compound & symmetry & functional & remark & energy of mixing from NbRh and NbCo in the P2/m structure [meV/atom] \\
\hline
Nb$_6$Co$_5$Rh & C2/m & r2SCAN meta-GGA & doubtful: the cell and its end members may not have kept one structure & 10.35 \\
Nb3CoRh2 & C2/m & GAM & doubtful: it includes the strain energy of another functional's geometry & 23.89 \\